Calculated properties

(11-20)-oriented Br1 Cl1 K2 surface in R-3m, 9.2 Å thick film | DFT (PBE) | surface formation energy 0.23 J/m^2
CaB6 in Pm-3m, (110) surface, 5.8 Å film | DFT (r2SCAN) | surface formation energy 3.05 J/m^2